Calculations on the $\mathrm{Y_{Hf}}$-$\mathrm{Ti_{Hf}}$ associate in monoclinic hafnium dioxide (P2$_{1}$/c) (charge 0, spin 1/2, about C1 symmetry, nucleus: Y with 7 O at 2.15 to 2.46 Å, part of the defect, 4.54 Å from the atom with the most spin) with HSE06 (remark: a lower, rearranged state exists; the isotropic part lacks core polarization) yield a principal ⁸⁹Y hyperfine value (smallest in size) of -4.97 MHz, a principal ⁸⁹Y hyperfine value (middle in size) of -5.00 MHz and a principal ⁸⁹Y hyperfine value (largest in size) of -9.46 MHz. Calculations on the $\mathrm{v_{O}}$-$\mathrm{F_{O}}$ associate in bixbyite yttrium(III) oxide (charge 0, spin 1/2, about C1 symmetry, nucleus: Y with 6 O at 2.24 to 2.36 Å, 3.76 Å from the atom with the most spin) with HSE06 (remark: hardly checked against measurements for such a metal; the orbital term is left out, and may be large; the isotropic part lacks core polarization) yield a principal ⁸⁹Y hyperfine value (smallest in size) of -8.93 MHz, a principal ⁸⁹Y hyperfine value (middle in size) of -9.96 MHz and a principal ⁸⁹Y hyperfine value (largest in size) of -15.5 MHz.